amorphous indium gallium oxide with an atomic In:Ga ratio of 1:2, O atom (bonded to 2 In and 2 Ga; 3.65 Å from the defect) at interstitial H (charge +1; as a hydroxyl; nearest metals Ga at 2.3 Å, In at 2.7 Å, Ga at 3.1 Å, In at 3.3 Å and Ga at 3.3 Å) | HSE06 on r²SCAN geometries (remark: such values missed their lab check; a learned potential made the glass) | ¹⁷O quadrupole coupling C_Q (eQV_zz/h) -1.45 MHz
amorphous In2O3, O atom (bonded to 3 In; 3.96 Å from the defect) at an O vacancy holding two H (charge 0; as two H on metals; the missing O was bonded to 4 In; nearest metals In at 2.1 Å, In at 2.2 Å, In at 2.4 Å, In at 2.9 Å and In at 3.9 Å) | HSE06 on r²SCAN geometries (remark: such values missed their lab check; a learned potential made the glass) | ¹⁷O quadrupole coupling C_Q (eQV_zz/h) 4.99 MHz